First-principles data

r²SCAN+rVV10 run on wurtzite-phase Al0.86Sc0.14N (0001) layer between two grounded Nb-terminated NbN (111) contacts, 8-cation-layer film, minority cations ordered in zigzag chains, rocksalt NbN electrodes strained to the film lattice, monodomain with sharp interfaces, at the contact where P points toward the electrode (remark: not checked against measurements) finished: number of contacts from film Sc to electrode Nb, normalized by interface area = 4.9 per nm², shortest contact distance between film Sc and electrode Nb atoms = 2.86 Å, average Sc–Nb contact length (Sc in the film, Nb in the electrode) = 3.34 Å
TASK run on nitrogen on the oxygen site near the interface of a-HfO2 on a-InGa3Zn2O8, 5.5 Å from interface 1 in a-HfO2, coordinated by 4 Hf (remark: one site in one model; includes a wider rearrangement of the stack; not converged with the cell's size; the same calculation in HSE06 missed its lab check) finished: effective correlation energy U for defect charge q = +4 = -0.14 eV, effective correlation energy U for defect charge q = +3 = 0.37 eV
LAK on r²SCAN geometries run on amorphous In-Ga-Zn-O (In:Ga:Zn = 2:3:1), In atom (with a share of the trapped electrons; neighbours O at 2.13, 2.20, 2.37 and 2.42 Å; nearest metal Zn at 2.82 Å; 5.24 Å from the defect) at interstitial H (charge -1; as a hydroxyl; nearest metals Ga at 2.5 Å, In at 2.7 Å, In at 2.8 Å, In at 3.0 Å and Ga at 3.0 Å) (remark: such values missed their lab check, which had only other elements; a learned potential made the glass; it may ionize in a larger cell; metals trap two of the electrons, and in HSE06 such forms are almost never as stable as charge +1) finished: ¹¹⁵In quadrupole coupling C_Q (eQV_zz/h) = -280 MHz, quadrupolar asymmetry parameter η_Q = 0.34
r2SCAN meta-GGA run on Si2N2O (disilicon dinitride oxide) in Cmc21, no. 36, point defect P(Si), net magnetization 1 μB (q = 0), 0 μB (q = -1) (remark: one charge is never the lowest (negative U); it has rearranged away from the named sites; such values missed their lab check) finished: Franck–Condon shift d_FC in charge state 0, from the geometry of charge state -1 = 2.33 eV, Franck–Condon shift d_FC in charge state -1, from the geometry of charge state 0 = 2.35 eV
r²SCAN+rVV10 run on a-InGaZnO4 with 6.9 surface OH sites per nm², gain peak (mostly the O-H stretch of weakly hydrogen-bonded OH bonded to Ga and In) in the infrared difference spectrum (after less before, reacting groups only, field normal to the surface, 20 cm-1 line width) of the step O-H* + Si2Cl6 → O-Si(SiCl3)Cl2* + HCl (SiCl3 = trichlorosilyl), in-plane cell area of 1.2 nm² (remark: not checked against measurements; one small patch, and a learned potential made the glass; the product may have lower forms) finished: increase in infrared intensity per cell (equivalent single line of the same height) = 53 km/mol
DFT (PBEsol) run on a 4-atom Mg cluster on bare WC(0001), ending in W, lowest form found, unreacted with the surface (remark: the same calculation in r2SCAN+rVV10 missed its lab check) finished: E_b/n relative to isolated adatoms (positive = attractive) = 0.24 eV, E_form per atom (vs. bulk metal) = -0.34 eV, cohesive energy per atom of the adsorbed cluster, including its bonding to the surface, vs. free atoms (positive = bound) = 2.06 eV, energy cost of dividing into two surface-bound clusters with 2 and 2 atoms = 0.43 eV
transition-state theory on PBEsol with r²SCAN+rVV10's prefactor run on a single Fe adatom at a close-packed step of Mo(110) (remark: the same calculation in r2SCAN+rVV10 missed its lab check on barriers) finished: hopping rate per path along the step edge, at its foot, at 25 °C = 8900 s⁻¹, hopping rate per path along the step edge, at its foot, at 100 °C = 460000 s⁻¹, hopping rate per path along the step edge, at its foot, at 250 °C = 4.1e+07 s⁻¹, hopping rate per path along the step edge, at its foot, at 400 °C = 4.9e+08 s⁻¹
G0W0@r²SCAN + r²SCAN relaxation energies run on bixbyite Dy2O3, substitutional Au impurity at the Dy site, 24d site, 6-fold O coordination, mean distance 2.28 Å (remark: spin-orbit coupling matters here, and is left out; less sure for a partly filled d or f shell; may be too deep; the host's gap may be too narrow; not converged with the cell's size; not checked against measurements) finished: transition level (2-/0) above E_v = 2.69 eV
r2SCAN meta-GGA run on zinc-blende boron nitride, point defect S(i), lowest-energy state along the hop path (remark: a rival form or path lies close; not checked against measurements) finished: lowest principal value of the elastic dipole tensor for q = +2, E_F = E_VBM (positive = expansive) = 39.5 eV, intermediate principal double-force moment of the defect (elastic dipole, positive = expansive), charge +2, Fermi level at the top of the valence band = 42.9 eV, largest eigenvalue of the defect force-dipole tensor at charge +2, with the Fermi level at the valence band edge (positive when the defect expands the lattice) = 65.8 eV
DD-PBE0 on HSE06 geometries run on wurtzite gallium nitride, N(i)–Fe(Ga), charge -1, spin 3/2, about Cs symmetry, nucleus: Ga with 4 N at 1.86 to 1.94 Å, 3.35 Å from the atom with the most spin, mean of 2 alike (remark: the isotropic part lacks core polarization) finished: isotropic hf interaction constant a of ⁶⁹Ga = 19.3 MHz, b(⁶⁹Ga) (axial hf term, A∥ = a + 2b) = 1.17 MHz
G0W0@r²SCAN + r²SCAN+rVV10 relaxation energies run on monoclinic arsenic triselenide in P21/c, no. 14, point defect Pt(i) (remark: a lower state may be missing; spin-orbit coupling matters here, and is left out; less sure for a partly filled d or f shell; not converged with the cell's size; not checked against measurements) finished: transition level (0/2+) above E_v = 0.79 eV, transition level (2-/0) above E_v = 1.79 eV
r²SCAN with HSE06 band edges run on MgZn3Se4 in P-43m, no. 215, point defect C(Mg), ordered alloy (remark: a charge may not be stable) finished: zero-phonon line (ZPL) for hole capture at q = 0 = 1.38 eV
LAK on r²SCAN geometries run on amorphous In-Ga-Zn-O (In:Ga:Zn = 2:1:3), In atom (bonded to 6 O at 2.12 to 2.31 Å), quenched structure 4, no defects (remark: such values missed their lab check, which had only other elements; a learned potential made the glass; the sign means little, as η is near 1) finished: ¹¹⁵In quadrupole coupling C_Q (eQV_zz/h) = 165 MHz
PBE0-D3(BJ) run on gas-phase reaction cyclo[CH2CH2CHCHCHCHCHCH] → cyclo[CCCH2CH2CHCHCHCH] + H2 (remark: not checked against measurements) finished: Δ_rH(298 K) = 152.0 kJ/mol, entropy change on reaction at a temperature of 298 K and a pressure of 1 bar = 129 J/(mol K)
transition-state theory on PBEsol run on single boron atom on the (100) face of platinum (remark: the same calculation in r2SCAN+rVV10 missed its lab check on barriers; the saddle lies beneath the surface; the prefactor is assumed, and may be tenfold off) finished: single-path hopping rate in the most favorable direction at 25 °C = 1.6e-14 s⁻¹, single-path hopping rate in the most favorable direction at 100 °C = 4.4e-09 s⁻¹, single-path hopping rate in the most favorable direction at 250 °C = 0.0077 s⁻¹, single-path hopping rate in the most favorable direction at 400 °C = 23 s⁻¹
r²SCAN ΔSCF on r²SCAN+rVV10 geometries run on hydroxylated β-Ga2O3(010), with 5.8 terminal OH and 5.8 bridging OH per nm², C atom (in CHO2; bonded to H and 2 O) of the adsorbed product of the step OH* + HCOOH → O2CH* + H2O, coverage 0.73 per nm² (remark: not checked against measurements; the product may have lower forms) finished: initial-state term of the C 1s core-level binding-energy shift relative to C with one H and 2 O neighbours in gaseous HCOOH = -0.01 eV
LAK ΔSCF on r²SCAN geometries run on amorphous In-Ga-Zn oxide (In:Ga:Zn = 1:2:1), Zn atom (neighbours O at 2.03, 2.10, 2.11 and 2.13 Å; H at 1.61 Å; nearest metal Zn at 3.09 Å; 1.61 Å from the defect) at an O vacancy holding one H (charge -1; as H on metal; the missing O was bonded to 2 Ga and 1 Zn; nearest metals Ga at 1.4 Å, Ga at 2.1 Å, Zn at 2.6 Å, Ga at 2.9 Å and Ga at 3.1 Å) (remark: not checked against measurements; a learned potential made the glass; it may ionize in a larger cell; metals trap two of the electrons, and in HSE06 such forms are almost never as stable as charge +1; without the cell's charged background, about 0.2 eV higher per unit of positive charge) finished: Zn 2p core-level shift (CLS) from the mean Zn binding energy in the pristine film = -0.45 eV
HSE06 hybrid DFT run on HfO2:(Sr,Ta) in the polar Pca2₁ phase, on 6.25% and 12.5% of cation sites respectively, fully relaxed, single Hf26Ta4Sr2O64 SQS (remark: not checked against measurements) finished: Hill-averaged bulk modulus = 187 GPa, isotropic aggregate shear modulus, (G_V + G_R)/2 = 100 GPa
r²SCAN+rVV10 run on a shorted capacitor of polar (Pca21) Hf0.5Zr0.5O2 (111) between Pt(111) electrodes, 6 cation planes thick, ordered alloy, fcc Pt strained to fit the film, abrupt single-domain model, polarization counted from cubic fluorite, with 1/2 O added and 1/2 H added for each outermost cation at its top interface, polarized toward the top interface, at the interface that the polarization points away from (remark: not checked against measurements; an electrode reconstructed) finished: number of contacts from film Zr to electrode Pt, normalized by interface area = 11.0 per nm², shortest contact distance between film Zr and electrode Pt atoms = 3.14 Å, average Zr–Pt contact length (Zr in the film, Pt in the electrode) = 3.44 Å
r2SCAN meta-GGA run on alpha-quartz germanium dioxide in P3121, no. 152, Si(Ge)–Hf(Ge), charge 0, C1 symmetry, local vibrational mode: the 9th highest of 9, in a phonon gap (remark: its lab check passed, but had no case like this) finished: harmonic vibrational frequency = 365 cm⁻¹, harmonic frequency with the defect's ²⁸Si replaced by ³⁰Si = 363 cm⁻¹
LAK on r²SCAN geometries run on glassy In2O3, In atom (bonded to 5 O; 3.13 Å from the defect) at interstitial H (charge -1; as H on metal; nearest metals In at 1.8 Å, In at 2.0 Å, In at 2.9 Å, In at 3.1 Å and In at 3.1 Å) (remark: such values missed their lab check, which had only other elements; a learned potential made the glass; usually not the lowest form at this charge; includes a lasting rearrangement of the glass) finished: ¹¹⁵In quadrupole coupling C_Q (eQV_zz/h) = 192 MHz
transition-state theory on HSE06-D3(BJ)//r²SCAN+rVV10 with a ωB97M-V cluster correction run on α-cristobalite SiO2(101) with 4.9 single silanols per nm², reaction O-WF5* + HCOOH → O-WF4(O2CH)* + HF (co-reactant's ligand exchange; following O-H* + WF6 → O-WF5* + HF; the grafted W is bonded to one O of the surface), 1.63 nm² cell (remark: r2SCAN+rVV10 missed its lab check on barriers; a higher saddle may lie on the way; the products lie above the transition state) finished: log10 reaction rate (s⁻¹ per free site, from the gas, 1 Torr, 100 °C) = -4.2, log10 reaction rate (s⁻¹ per free site, from the gas, 1 Torr, 200 °C) = -3.2, log10 reaction rate (s⁻¹ per free site, from the gas, 1 Torr, 300 °C) = -2.5, log10 reaction rate (s⁻¹ per free site, from the gas, 1 Torr, 400 °C) = -2.0, log10(k/s⁻¹) from the adsorbed state at 100 °C = -3.0, log10(k/s⁻¹) from the adsorbed state at 200 °C = 0.1
HSE06 on r²SCAN geometries run on a-Ga-Zn-O (cation ratio Ga:Zn = 5:1), O atom (bonded to 2 Ga and 1 Zn; 2.89 Å from the defect) at interstitial H (charge +1; as a hydroxyl; nearest metals Ga at 2.3 Å, Ga at 2.8 Å, Ga at 2.9 Å, Zn at 2.9 Å and Ga at 3.1 Å) (remark: such values missed their lab check; a learned potential made the glass) finished: ¹⁷O quadrupolar coupling constant C_Q = -3.16 MHz
RPBE ΔSCF on r²SCAN+rVV10 geometries run on TaN(100) (cubic, clean, distorted), surface Ta atom (bonded to 5 N, and to Cl of the adsorbate; 0.7 Å below the adsorbate-free surface's top heavy atom; one of 2 alike) beside intact adsorbed TaCl5, coverage = 0.65/nm2 (remark: its lab check passed, but had no case like this; the thin slab distorts; the surface is metastable, as it has a lower form; the slab is probably too thin, so it may be 0.4 eV off; its calibration, in a metal, may not carry over) finished: binding energy of the Ta 4f7/2 photoemission line (zero at the Fermi level, calibrated using one measured line) = 23.95 eV
RPBE on r²SCAN geometries run on Ta2AlC in P63/mmc, Fe migration by the interstitial mechanism (remark: not checked against measurements) finished: barrier to migration parallel to the (001) plane = 0.35 eV, E_m (3D), upper bound = 5.63 eV, highest saddle-point energy along the Fe diffusion path relative to bulk Fe = 1.91 eV
optB88-vdW//rev-vdW-DF2 run on reaction Al(N(CH3)2)2(dmap)* → Al(N(CH3)2)2* + dmap* on Al/Cu-terminated η2-CuAl(001) (axes b < c < a), dmap: 1-dimethylamino-2-propoxide (remark: this method puts whole depositions too far uphill) finished: reaction energy at infinite separation of the adsorbed species = 0.02 eV
HSE06 on r²SCAN geometries run on amorphous In-Ga oxide (In:Ga = 1:2), O atom (bonded to 1 In and 2 Ga; 3.17 Å from the defect) at an O vacancy (charge +2; the missing O was bonded to 2 Ga; nearest metals Ga at 2.2 Å, Ga at 2.7 Å, Ga at 2.9 Å, In at 3.4 Å and In at 3.5 Å) (remark: such values missed their lab check; a learned potential made the glass) finished: ¹⁷O quadrupolar coupling constant C_Q = 5.26 MHz
rev-vdW-DF2 run on surface Ni(PF3)4 splitting into Ni(PF3)3 and PF3, all adsorbed, on Al/Ni-terminated NiAl(110) precovered with 2.4 CH3 per nm², in-plane cell area 1.64 nm² (remark: this method missed its lab check on clean surfaces' barriers) finished: activation energy (E_a) relative to the adsorbed reactant state = 1.24 eV, apparent activation energy relative to the gas-phase reactant = 0.74 eV, change in apparent activation energy relative to the clean surface, both measured from the gas phase = -0.10 eV
HSE06 hybrid DFT run on t-Hf0.75Zr0.25O2:Ca (P42/nmc) with 3.12% Ca on the cation sublattice and 1.56% charge-compensating V_O on the O sublattice, fully relaxed, single Hf23Zr8CaO63 SQS (remark: not checked against measurements) finished: calculated VBM–CBM gap (counting any defect levels) = 5.84 eV
r²SCAN+rVV10 run on LaAlO3 with an amorphous structure, reaction La-O + H2 → La-H + H-O of one molecule with one La-O bond, minimum over the sampled bonds of this type (remark: barely checked against measurements; a learned potential made the glass; probably about 0.2 eV too low, to judge by coupled cluster on molecules; the search is unsure in glasses with a metal; the attacked bond doesn't fully break) finished: ΔE‡ (relative to the separated gas molecule and glass) = 0.28 eV
r²SCAN on HSE06 geometries run on zinc-blende gallium arsenide in F-43m, no. 216, V(As)–Mg(Ga), charge +1, spin 1/2, about C3v symmetry, nucleus: As with 4 Ga at 2.43 to 2.49 Å, 2.43 Å from the atom with the most spin, mean of 3 alike (remark: this charge is never the stable one; not fully relaxed) finished: ⁷⁵As nuclear quadrupole coupling constant = 35.9 MHz, Voronoi spin population of the atom = 0.017 electrons
r2SCAN meta-GGA run on silicon diffusion along the (10-13)[1-210] symmetric tilt grain boundary in hexagonal close-packed ruthenium (remark: this method missed its lab check) finished: migration energy of the Si–vacancy pair on Ru sites along [1-210] = 1.27 eV, migration energy of the Si–vacancy pair on Ru sites along [30-3-2] = 2.68 eV, energy barrier for Si interstitial or interstitialcy migration along [1-210] = 2.86 eV, energy barrier for Si interstitial or interstitialcy migration along [30-3-2] = 3.93 eV